When calcite-type cadmium(II) carbonate (at 6 GPa) is calculated with DFT (r2SCAN), the modulus of rigidity (Hill average) is 38.89 GPa, the Young's modulus (Voigt–Reuss–Hill average) is 106.4 GPa, the single-crystal elastic constant C11 is 239.1 GPa, the single-crystal elastic constant C12 is 135.1 GPa and the single-crystal elastic constant C13 is 111.2 GPa.

We ran DFT-PBEsol on CaGaAsO in P63mc and found that its θD from elastic constants is 362.9 K.

We ran DD-r2SCANH on Sr₂Ba₂P₂O in I4/mmm and found that its calculated band-gap energy is 1.6 eV.

We ran SevenNet-l3i5 (machine-learned potential) on InScN₂ in P4̄m2 (under uniaxial strain of -1.5% in the [001] direction) and found that its strain energy Es is 0.732 meV per atom and its uniaxial normal stress (compression negative) is -1.005 GPa.

We ran HSEsol on BiCdCaNa in F4̄3m and found that its calculated lowest direct band-gap energy E_dir is 0.318 eV.

We ran DFT (r2SCAN) on RhLiSe₂ in R3̄m and found that its calculated lowest direct band-gap energy E_dir is 1.040 eV.

We ran hybrid DFT (HSE06) on GaAuTeSe in I2₁2₁2₁ and found that its electron band mass is 0.03 m_0.

We ran DFT (LDA) on CdMgSi₂P₄ in I4̄ and found that its direction-averaged optical dielectric constant is 10.01 and its n∞ (orientational average) is 3.164.